Calculated properties

Within PBE, LiC (Immm, orthorhombic) (under uniaxial strain of -1.5% in the [001] direction) is found to have a calculated energy gap of 3.35 eV.
Within LDA, silver sulfide iodide (R3, rhombohedral) is found to have a calculated energy gap of 0.52 eV. As measured, Ag3SI (β, Pm-3m) has an optical gap of 1.11 eV (298 K, annealed, photoacoustic spectroscopy).